Calculated properties

* Ti₃Fe₂Co (Cm), keeping the Mn₃Fe₂Co lattice: DFT-PBEsol net magnetic moment 0.23 μB per atom